Computed values

Task: estimate the rev-vdW-DF2//r2SCAN+rVV10 result for NEt3 adsorbed on amorphous SiO2 with 4.1 OH per nm² (coverage 0.69 per nm², reacted: C6H16N (with H from the surface, unbound)) (remark: the same calculation in r2SCAN+rVV10 missed its lab check; one small patch, and a learned potential made the glass; the surface is metastable, as it has a lower form; other products may be lower).
Answer: energy change on reactive adsorption of the gas-phase molecule (negative if exothermic) -1.50 eV